the aqueous cleavage of the Si-N bond of Si(NH2)F2-N(SiH3)2 (a cluster model of silicon nitride) by water, 3 further explicit waters, in pure water, associative path
functional: ωB97M-V/SMD//B3LYP-D4
remark: this method missed its lab check
ΔE_elec of the reactant complex vs. separated reactants: -24.9 kJ mol⁻¹
E_el(TS1, Si-O formation) − E_el(separated reactants): -19.7 kJ mol⁻¹
first-intermediate (adduct) electronic energy relative to the free reactants: -34.5 kJ mol⁻¹
electronic energy of the transition state involving 3 hydrogen transfers (TS2) referenced to the infinitely separated reactants: -18.8 kJ mol⁻¹
electronic energy change on forming the second intermediate (an adduct) from the isolated reactants: -85.6 kJ mol⁻¹
ΔE‡_elec (separated reactants → TS3, Si–O bond formation): -64.2 kJ mol⁻¹

Si-Si bond-breaking attack of NH₂O⁻(aq) on the Si(SiH₃)(OH)₂-SiH₃ cluster model of silicon, extra explicit waters: 3, etchant: 1 M, mechanism: associative
functional: ωB97M-V/SMD//B3LYP-D4
remark: this method missed its lab check
ΔE_elec of the reactant complex vs. separated reactants: -92.8 kJ mol⁻¹
E_el(TS1, Si-O formation) − E_el(separated reactants): -63.2 kJ mol⁻¹
first-intermediate (adduct) electronic energy relative to the free reactants: -77.5 kJ mol⁻¹
electronic energy at the second saddle point (breaking Si···Si bond) with the separated reactants taken as zero: -63.8 kJ mol⁻¹
electronic energy of the second intermediate (bond cleaved, new group on the central atom) relative to the separated reactants: -83.8 kJ mol⁻¹
electronic energy of TS3 (H transfer) relative to the separated reactants: -71.2 kJ mol⁻¹

Si-C cleavage by OH⁻(aq) in SiF₃-CH(SiH₃)₂ (cluster model for SiC or SiCO), extra explicit waters: 3, etchant: 1 M, mechanism: associative
functional: ωB97M-V/SMD//B3LYP-D4
remark: this method missed its lab check
ΔE_elec of the reactant complex vs. separated reactants: -28.4 kJ mol⁻¹
first-intermediate (adduct) electronic energy relative to the free reactants: -142.4 kJ mol⁻¹
electronic energy of the second transition state (Si–C bond breaking) with respect to the isolated reactants: -8.4 kJ mol⁻¹
electronic energy of the second intermediate (bond cleaved, new group on the central atom) relative to the separated reactants: -9.2 kJ mol⁻¹
electronic energy change from the separate reactants to transition state 3 (4 hydrogen transfers): -9.0 kJ mol⁻¹
electronic energy of the product complex relative to the isolated reactants: -223.4 kJ mol⁻¹

aqueous-phase hydrolysis of the Ta-O linkage by H₃O⁺ in the TaO(OH)₂-OTaO(OH)₂ cluster representing Ta₂O₅, 4 more waters included explicitly, 1 mol dm⁻³ etchant, proceeds by hydrolysis
functional: ωB97M-V/SMD//B3LYP-D4
remark: this method missed its lab check; includes the metal's uptake of water; the metal may hold too few waters; forms with a further bridge, which can be much lower, were left out
ΔE_elec of the reactant complex vs. separated reactants: -166.4 kJ mol⁻¹
relative electronic energy of the Ta–O cleavage transition state (separated reactants as zero): -89.2 kJ mol⁻¹
electronic energy of the product complex relative to the isolated reactants: -114.8 kJ mol⁻¹

cleavage of the Si–H bond in the silicon cluster model Si(SiH₃)₂(OH)–H by HF in aqueous solution, extra explicit waters: 3, etchant: 1 M, mechanism: associative
functional: ωB97M-V/SMD//B3LYP-D4
remark: this method missed its lab check
ΔE_elec of the reactant complex vs. separated reactants: -31.4 kJ mol⁻¹
TS1 electronic energy relative to infinitely separated reactants (Si-F bond forming, 2 H transfers): 1.7 kJ mol⁻¹
ΔE_el(separated reactants → intermediate adduct): -1.6 kJ mol⁻¹
E_el(TS2, Si–H breaking and H transfer) − E_el(separated reactants): 20.4 kJ mol⁻¹
electronic energy of the product complex relative to the isolated reactants: -99.2 kJ mol⁻¹

Si–O bond-breaking reaction of the SiO₂ model cluster Si(OH)₂F-OSiH₃ with HF and H₃PO₄ in water, 3 extra explicit H2O, [preassociated etchant] = 1 M, associative mechanism
functional: ωB97M-V/SMD//B3LYP-D4
remark: this method missed its lab check
ΔE_elec of the reactant complex vs. separated reactants: -46.9 kJ mol⁻¹
E_el(TS1, Si-F formation) − E_el(separated reactants): -25.3 kJ mol⁻¹
first-intermediate (adduct) electronic energy relative to the free reactants: -53.7 kJ mol⁻¹
E_el(TS2, H transfer) − E_el(separated reactants): -34.0 kJ mol⁻¹
electronic energy change on forming the second intermediate (an adduct) from the isolated reactants: -41.6 kJ mol⁻¹
E_elec(TS3, Si–O cleavage) − ΣE_elec(isolated reactants): -32.0 kJ mol⁻¹

the aqueous oxidation of the Ge-Ge bond of GeF3-GeH3 (a cluster model of germanium) by H2O2, 3 further explicit waters, etchant at 1 mol/L, multistep oxidation
functional: ωB97M-V/SMD//B3LYP-D4
remark: this method missed its lab check
ΔE_elec of the reactant complex vs. separated reactants: -29.1 kJ mol⁻¹
electronic energy of the first transition state relative to the separated reactants (Ge-O forms, Ge-Ge breaks and H transfer): -10.8 kJ/mol
electronic energy of the first intermediate relative to the separated reactants (with the bond broken and nothing in its place): -46.3 kJ/mol
electronic energy of the second intermediate relative to the separated reactants (with the bond broken and nothing in its place): -36.5 kJ/mol
electronic energy of the third intermediate relative to the separated reactants (with the bond broken and nothing in its place): -43.9 kJ/mol
electronic energy of the fourth transition state relative to the separated reactants (Ge-O forms, O-O breaks and H transfer): 47.2 kJ/mol

breaking of the Si-O bond of SiH₃-OH with HF as the aqueous etchant, extra explicit waters: 3, etchant: 1 M, mechanism: associative
functional: ωB97M-V/SMD//B3LYP-D4
remark: this method missed its lab check
ΔE_elec of the reactant complex vs. separated reactants: -22.3 kJ mol⁻¹
TS1 electronic energy relative to infinitely separated reactants (Si-F bond forming, 2 H transfers): 3.8 kJ mol⁻¹
first-intermediate (adduct) electronic energy relative to the free reactants: 1.1 kJ mol⁻¹
electronic energy of the transition state involving 2 hydrogen transfers (TS2) referenced to the infinitely separated reactants: 1.6 kJ mol⁻¹
electronic energy change on forming the second intermediate (an adduct) from the isolated reactants: -42.5 kJ mol⁻¹
electronic energy of the product complex relative to the isolated reactants: -42.5 kJ mol⁻¹

aqueous cleavage of the Ga-O bond of Ga(OH)2(H2O)-OSn(OH)3 (a cluster model of an oxide of In, Ga, Zn or Sn, such as IGZO or ITO) by HF2⁻, 3 added explicit waters, c(etchant) = 1 mol/L, via initial addition of the new group to the metal
functional: ωB97M-V/SMD//B3LYP-D4
remark: this method missed its lab check; includes the metal's uptake of water; the metal may hold too few waters; forms with a further bridge, which can be much lower, were left out
ΔE_elec of the reactant complex vs. separated reactants: -157.3 kJ mol⁻¹
electronic energy ΔE of transition state 1 (hydrogen transfer and Ga–F bond formation) referenced to the free reactants: -136.3 kJ mol⁻¹
ΔE_elec (separated reactants → INT, bond intact, new metal-bound group other than H2O): -169.6 kJ mol⁻¹
electronic energy of the second transition state (Ga–O bond breaking) with respect to the isolated reactants: -154.1 kJ mol⁻¹
electronic energy of the product complex relative to the isolated reactants: -172.6 kJ mol⁻¹

Sn-O cleavage by aqueous HO₂⁻ (O-O bond preserved) in a Sn(OH)₃-OSn(OH)₃ cluster representing SnO₂, 3 added explicit waters, c(etchant) = 1 mol/L, via initial addition of the new group to the metal
functional: ωB97M-V/SMD//B3LYP-D4
remark: this method missed its lab check; includes the metal's uptake of water; the metal may hold too few waters; forms with a further bridge, which can be much lower, were left out
ΔE_elec of the reactant complex vs. separated reactants: -195.3 kJ mol⁻¹
E_el(TS1, Sn-O formation) − E_el(separated reactants): -192.0 kJ mol⁻¹
electronic energy ΔE of intermediate 1 (bond unbroken, new ligand other than H₂O on the metal centre) with respect to the free reactants: -203.7 kJ mol⁻¹
electronic energy of the transition state involving 2 hydrogen transfers (TS2) referenced to the infinitely separated reactants: -175.3 kJ mol⁻¹
IM2 electronic energy vs. isolated reactants (non-water ligand added to metal, target bond unbroken): -212.2 kJ mol⁻¹
E_elec(TS3, Sn–O cleavage) − ΣE_elec(isolated reactants): -168.9 kJ mol⁻¹

the aqueous oxidation of the Si-Si bond of Si(SiH3)(SnH3)(OH)-SiH3 (a cluster model of SiGeSn) by H2O2, 3 further explicit waters, etchant at 1 mol/L, one-step oxidation
functional: ωB97M-V/SMD//B3LYP-D4
remark: this method missed its lab check
ΔE_elec of the reactant complex vs. separated reactants: -38.2 kJ mol⁻¹
electronic energy of the product complex relative to the isolated reactants: -561.6 kJ mol⁻¹

Si–C cleavage reaction of Si(CH₂SiH₃)₂F-CH₂SiH₃ (a cluster modeling SiC or SiCO) with HF in water, extra explicit waters: 3, etchant: 1 M, mechanism: associative
functional: ωB97M-V/SMD//B3LYP-D4
remark: this method missed its lab check
ΔE_elec of the reactant complex vs. separated reactants: -26.1 kJ mol⁻¹
TS1 electronic energy relative to infinitely separated reactants (Si-F bond forming, 2 H transfers): 3.4 kJ mol⁻¹
ΔE_el(separated reactants → intermediate adduct): 1.0 kJ mol⁻¹
TS2 electronic energy referenced to the free reactants (Si-C bond-breaking step involving 2 H transfers): 115.6 kJ mol⁻¹
electronic energy of the product complex relative to the isolated reactants: -116.7 kJ mol⁻¹

Si-O cleavage by aqueous HO₂⁻ (O-O bond preserved) in a SiF₃-OSi(OH)₃ cluster representing SiO₂, extra explicit waters: 3, etchant: 1 M, mechanism: associative
functional: ωB97M-V/SMD//B3LYP-D4
remark: this method missed its lab check
ΔE_elec of the reactant complex vs. separated reactants: -92.5 kJ mol⁻¹
E_el(TS1, Si-O formation) − E_el(separated reactants): -88.6 kJ mol⁻¹
first-intermediate (adduct) electronic energy relative to the free reactants: -94.1 kJ mol⁻¹
E_el(TS2, H transfer) − E_el(separated reactants): -91.3 kJ mol⁻¹
electronic energy change on forming the second intermediate (an adduct) from the isolated reactants: -144.6 kJ mol⁻¹
ΔE‡_elec (separated reactants → TS3, Si–O bond formation): -118.9 kJ mol⁻¹

aqueous reaction between the OH⁻ anion and SiCl₃-Cl that breaks the Si–Cl bond, extra explicit waters: 3, etchant: 1 M, mechanism: associative
functional: ωB97M-V/SMD//B3LYP-D4
remark: this method missed its lab check
ΔE_elec of the reactant complex vs. separated reactants: -14.1 kJ mol⁻¹
electronic energy ΔE of transition state 1 (hydrogen transfer and Si–O bond formation) referenced to the free reactants: -6.9 kJ mol⁻¹
ΔE_el(separated reactants → intermediate adduct): -163.3 kJ mol⁻¹
electronic energy of the second transition state (Si–Cl bond breaking) with respect to the isolated reactants: -162.3 kJ mol⁻¹
electronic energy of the product complex relative to the isolated reactants: -193.7 kJ mol⁻¹

aqueous cleavage of the Si-N bond of Si(NHSiH3)3-NH2 (a cluster model of silicon nitride) by H2O2 (keeping its O-O bond), extra explicit waters: 3, etchant: 1 M, mechanism: associative
functional: ωB97M-V/SMD//B3LYP-D4
remark: this method missed its lab check
ΔE_elec of the reactant complex vs. separated reactants: -41.1 kJ mol⁻¹
E_el(TS1, Si-O formation) − E_el(separated reactants): -13.7 kJ mol⁻¹
ΔE_el(separated reactants → intermediate adduct): -61.5 kJ mol⁻¹
electronic energy of the second transition state (Si–N bond breaking) with respect to the isolated reactants: -43.6 kJ mol⁻¹
electronic energy of the product complex relative to the isolated reactants: -71.3 kJ mol⁻¹

neutral aqueous hydrolysis of Si(OH)₃–OSiH₃ (a cluster mimicking SiO₂) at the Si–O bond, neat H₂O, associative path, 3 added explicit H₂O
functional: ωB97M-V/SMD//B3LYP-D4
remark: this method missed its lab check
ΔE_elec of the reactant complex vs. separated reactants: -39.4 kJ mol⁻¹
E_el(TS1, Si-O formation) − E_el(separated reactants): -7.2 kJ mol⁻¹
first-intermediate (adduct) electronic energy relative to the free reactants: -10.3 kJ mol⁻¹
electronic energy of the transition state involving 2 hydrogen transfers (TS2) referenced to the infinitely separated reactants: 20.3 kJ mol⁻¹
electronic energy change on forming the second intermediate (an adduct) from the isolated reactants: 15.5 kJ mol⁻¹
electronic energy of TS3 (H transfer) relative to the separated reactants: 20.6 kJ mol⁻¹

Si-Si bond-breaking attack of HF₂⁻(aq) on the Si(SiH₃)(OH)₂-SiH₃ cluster model of silicon, extra explicit waters: 3, etchant: 1 M, mechanism: associative
functional: ωB97M-V/SMD//B3LYP-D4
remark: this method missed its lab check
ΔE_elec of the reactant complex vs. separated reactants: -45.3 kJ mol⁻¹
TS1 electronic energy relative to infinitely separated reactants (Si-F bond forming, 2 H transfers): -21.0 kJ mol⁻¹
first-intermediate (adduct) electronic energy relative to the free reactants: -38.4 kJ mol⁻¹
electronic energy at the second saddle point (breaking Si···Si bond) with the separated reactants taken as zero: -19.0 kJ mol⁻¹
electronic energy of the second intermediate (bond cleaved, new group on the central atom) relative to the separated reactants: -18.8 kJ mol⁻¹
electronic energy of TS3 (H transfer) relative to the separated reactants: -12.8 kJ mol⁻¹

the aqueous cleavage of the Si-O bond of Si(OH)3-OGa(OH)2(H2O) (a cluster model of a silicate of Ga) by HF, 3 further explicit waters, etchant at 1 mol/L, associative path
functional: ωB97M-V/SMD//B3LYP-D4
remark: this method missed its lab check; includes the metal's uptake of water; the metal may hold too few waters; forms with a further bridge, which can be much lower, were left out
ΔE_elec of the reactant complex vs. separated reactants: -80.3 kJ mol⁻¹
E_el(TS1, Si-F formation) − E_el(separated reactants): -59.5 kJ mol⁻¹
first-intermediate (adduct) electronic energy relative to the free reactants: -64.1 kJ mol⁻¹
electronic energy of the transition state involving 2 hydrogen transfers (TS2) referenced to the infinitely separated reactants: -30.8 kJ mol⁻¹
electronic energy change on forming the second intermediate (an adduct) from the isolated reactants: -78.1 kJ mol⁻¹
E_elec(TS3, Si–O cleavage) − ΣE_elec(isolated reactants): -54.2 kJ mol⁻¹

the aqueous cleavage of the Si-N bond of Si(NH2)3-NHSi(CH3)3 (a cluster model of SiCN) by water, 3 further explicit waters, in pure water, associative path
functional: ωB97M-V/SMD//B3LYP-D4
remark: this method missed its lab check
ΔE_elec of the reactant complex vs. separated reactants: -42.1 kJ mol⁻¹
E_el(TS1, Si-O formation) − E_el(separated reactants): 21.3 kJ mol⁻¹
first-intermediate (adduct) electronic energy relative to the free reactants: -67.0 kJ mol⁻¹
E_el(TS2, H transfer) − E_el(separated reactants): -27.9 kJ mol⁻¹
electronic energy change on forming the second intermediate (an adduct) from the isolated reactants: -43.5 kJ mol⁻¹
electronic energy of TS3 (H transfer) relative to the separated reactants: -38.2 kJ mol⁻¹

oxidation of the Ge-Sn bond in the GeSn cluster model GeH₃-SnH₃ by aqueous peracetic acid, etchant conc. 1 M, single-step oxidation, 3 added explicit H₂O
functional: ωB97M-V/SMD//B3LYP-D4
remark: this method missed its lab check
ΔE_elec of the reactant complex vs. separated reactants: -27.9 kJ mol⁻¹
electronic energy of the product complex relative to the isolated reactants: -394.7 kJ mol⁻¹

oxidation of the Ge-Si bond in the SiGe cluster model GeF₃-SiH₃ by aqueous peracetic acid, 3 extra explicit H2O, [etchant] = 1 M, multistep oxidation pathway
functional: ωB97M-V/SMD//B3LYP-D4
remark: this method missed its lab check
ΔE_elec of the reactant complex vs. separated reactants: -34.4 kJ mol⁻¹
electronic energy of the first transition state relative to the separated reactants (Si-O forms, Ge-Si breaks and H transfer): -28.9 kJ/mol
electronic energy of the intermediate relative to the separated reactants (with the bond broken and nothing in its place): -122.1 kJ/mol
electronic energy of the second transition state relative to the separated reactants (2 Ge-O bonds form, O-O breaks and 2 H transfers): -37.8 kJ/mol
electronic energy of the product complex relative to the isolated reactants: -523.7 kJ mol⁻¹

the aqueous cleavage of the Ge-Si bond of Ge(SiH3)(OH)2-SiH3 (a cluster model of SiGe) by water (helped by H3PO4), 3 further explicit waters, etchant at 1 mol/L, direct path with no adduct
functional: ωB97M-V/SMD//B3LYP-D4
remark: this method missed its lab check
ΔE_elec of the reactant complex vs. separated reactants: -53.6 kJ mol⁻¹
electronic energy of the first transition state relative to the separated reactants (Ge-O forms, Ge-Si breaks and H transfer): 105.6 kJ/mol
electronic energy of the intermediate (bond cleaved, new group on the center) relative to the separated reactants: 103.7 kJ mol⁻¹
E_el(TS2, H transfer) − E_el(separated reactants): 123.7 kJ mol⁻¹
electronic energy of the product complex relative to the isolated reactants: -65.4 kJ mol⁻¹

aqueous cleavage of the Sb-O bond of Sb(OH)2-OSb(OH)2 (a cluster model of the native oxide of a III-V compound of Sb) by HF with H3O⁺, 3 extra explicit H2O, [preassociated etchant] = 1 M, associative mechanism
functional: ωB97M-V/SMD//B3LYP-D4
remark: this method missed its lab check
ΔE_elec of the reactant complex vs. separated reactants: -64.5 kJ mol⁻¹
first-intermediate (adduct) electronic energy relative to the free reactants: -94.5 kJ mol⁻¹
E_el(TS2, H transfer) − E_el(separated reactants): -83.5 kJ mol⁻¹
electronic energy change on forming the second intermediate (an adduct) from the isolated reactants: -84.8 kJ mol⁻¹
electronic energy of the product complex relative to the isolated reactants: -89.7 kJ mol⁻¹

breaking of the Ge-Si bond in a cluster model of SiGe, Ge(SiH₃)(OH)₂-SiH₃, on reaction with HF₂⁻ in the aqueous phase, 4 extra explicit H2O, [etchant] = 1 M, direct route, no adduct
functional: ωB97M-V/SMD//B3LYP-D4
remark: this method missed its lab check
ΔE_elec of the reactant complex vs. separated reactants: -56.2 kJ mol⁻¹
electronic energy of the first transition state relative to the separated reactants (Ge-F forms and Ge-Si breaks): 78.2 kJ/mol
electronic energy of the intermediate (bond cleaved, new group on the center) relative to the separated reactants: 68.1 kJ mol⁻¹
electronic energy of the transition state involving 2 hydrogen transfers (TS2) referenced to the infinitely separated reactants: 81.8 kJ mol⁻¹
electronic energy of the product complex relative to the isolated reactants: -85.0 kJ mol⁻¹